Simulation summary

formula	symmetry	functional	result
Ca<sub>2</sub>MgAu<sub>4</sub>Sn<sub>3</sub>	P-4m2, no. 115	DFT (r2SCAN)	plasma frequency ω<sub>p</sub> 4.95 eV; Fermi-surface rms average of v<sub>F</sub> 7.44 ×10⁵ m/s; ρλ 16.0 ×10⁻¹⁶ Ω m²; plasma frequency along the direction where it is lowest 4.82 eV; plasma frequency along the direction where it is highest 5.21 eV; product of resistivity and electron mean free path along the most favourable axis 15.8 ×10⁻¹⁶ Ω m²
C<sub>2</sub>H<sub>6</sub>O<sub>2</sub>S	Cmcm, no. 63	r²SCAN+rVV10	principal EFG component V<sub>zz</sub> at the S site -2.53 ×10²¹ V/m²; asymmetry parameter of the electric field gradient at S 0.64; abs(C<sub>Q</sub>) for S 4.24 MHz; S NQR frequency ν<sub>NQR</sub> (highest line) 2.26 MHz
C<sub>12</sub>H<sub>24</sub>INaO<sub>6</sub>	R-3, no. 148	r²SCAN+rVV10	energy separation between the two highest valence bands 0.00 eV
KNd(SO<sub>4</sub>)<sub>2</sub>·H<sub>2</sub>O	P2<sub>1</sub>/c, no. 14	DFT (r2SCAN)	Pugh ratio (K/G) 1.89; longitudinal wave speed c<sub>L</sub> 4.33 km/s; v<sub>t</sub> 2.41 km/s; mean sound velocity v<sub>m</sub> 2.69 km/s; Debye temperature (Θ<sub>D</sub>) 341 K; minimum phonon thermal conductivity 0.93 W/m-K
Hf<sub>2</sub>TaZn	P4/mmm, no. 123	DFT (r2SCAN)	principal EFG component V<sub>zz</sub> at the Hf site 3.32 ×10²¹ V/m²; asymmetry parameter of the electric field gradient at Hf 0.00; abs(C<sub>Q</sub>) for Hf 271 MHz; Hf NQR frequency ν<sub>NQR</sub> (highest line) 58.0 MHz; principal EFG component V<sub>zz</sub> at the Ta site 19.7 ×10²¹ V/m²; asymmetry parameter of the electric field gradient at Ta 0.00
Y<sub>2</sub>UPuO<sub>8</sub>	Pmmm, no. 47	DFT (r2SCAN)	ΔE<sub>f</sub> -3.7 eV/atom
Mg<sub>2</sub>Au<sub>2</sub>Zn	P4/mbm, no. 127	DFT (r2SCAN)	principal EFG component V<sub>zz</sub> at the Mg site 1.31 ×10²¹ V/m²; asymmetry parameter of the electric field gradient at Mg 0.37; abs(C<sub>Q</sub>) for Mg 6.32 MHz; Mg NQR frequency ν<sub>NQR</sub> (highest line) 1.85 MHz; principal EFG component V<sub>zz</sub> at the Zn site 8.12 ×10²¹ V/m²; asymmetry parameter of the electric field gradient at Zn 0.00
CsGdZnO<sub>3</sub>	Cmcm, no. 63	DFT (r2SCAN)	m<sub>h</sub>* (∥ a) 2.5 mₑ; hole effective mass along c 5.8 mₑ; hole mass along the b-axis 26 mₑ